Calculated properties

| Crystal | Symmetry | System | observed | Theory | Remark | Result |
|---|---|---|---|---|---|---|
| CuGaZr | F-43m, #216 | Vac_Cu⁰ defect, 48-atom simulation cell | - | DFT-HSE06 | - | near-Fermi-level density of states (DOS, window half-width ≈ 0.4 eV) 0.292 states/eV per atom |
| Zr2InAl | I-4m2 | Cd substituting for In, 11.1% Cd | - | DFT-r2SCAN | - | lattice constant a 4.168 Å; lattice parameter c 9.688 Å; doped-site bond distance d_avg, averaged over the 12 nearest neighbours 3.107 Å; lattice volume change on a per-atom basis -0.286 % |
| F6MoZn | - | Fe_Mo defect in a sheet, 1 in every 4 substituted | - | HISS | - | electron affinity χ 8.11 eV |
| MoNi2Si2 | P4/mbm, #127 | Si_Mo⁰ defect, 30-atom cell, μi = μi(pure element) | - | DFT-HSE06 | doubtful: it includes the strain energy of another functional's geometry | formation energy 2.45 eV |
| AuNb2Pt9 | P4/mmm, #123 | Au_Nb⁰ defect, 24-atom simulation cell | - | DFT-r2SCAN | - | mean outward NN displacement Δr around the defect 0.037 Å; largest displacement of a host atom 0.084 Å |
| wolframite-type scandium orthoniobate | - | (110) surface, 3.7 Å slab | - | DFT-HSE06 | - | surface energy σ 1.09 J/m^2 |
| tin monoarsenide | R3m, #160 | - | - | rVV10 | - | formation energy per atom -0.03 eV per atom |
| Mg5SSe4 | Immm, #71 | (010) surface, 8.1 Å slab | - | rVV10 | - | calculated Eg 1.74 eV |
| Hf2Nb2CN3 | P2/m | - | - | DFT-PBEsol | - | Debye temperature derived from elastic moduli 564.1 K |
| AlAsGa4P4 | I-4m2, #119 | (100) surface, 7.8 Å slab | - | DFT-HSE06 | - | electron affinity χ 3.94 eV |
| gallium monophosphide | P42/mnm, #136 | - | GaP (F-43m): Poisson's ratio = 0.305 (298 K), Knoop hardness = 9.45 GPa (25 g load, varies by ±1550 MPa with indenter orientation), longitudinal speed of sound = 6.3 km/s, transverse speed of sound = 3.75 km/s; GaP (cubic, F-43m): Debye temperature = 445 K (300 K) | DFT-PBEsol | - | single-crystal elastic constant C44 40.55 GPa; VRH Poisson's ratio 0.291; theoretical Vickers hardness (Hv, empirical model) 5.671 GPa; isotropic aggregate VP 5.688 km s⁻¹; speed of sound (shear waves, polycrystal) 3.087 km s⁻¹; Debye temperature derived from elastic moduli 370.4 K |
| MgSnCoF6 | P312 | (11-20) surface, 5.3 Å film | - | DFT-r2SCAN | - | net magnetic moment μ 0.33 Bohr magnetons per atom |